Calculated properties

Q: What does r²SCAN give for monoclinic TiRb2Si6O15 (Cc, no. 9)?
A: The frequency of the most intense IR-active phonon is 970 cm-1, the integrated molar absorption coefficient of the strongest IR band is 2668 km/mol, the total infrared absorption intensity is 21616 km/mol and the highest polar LO phonon frequency is 1238 cm-1.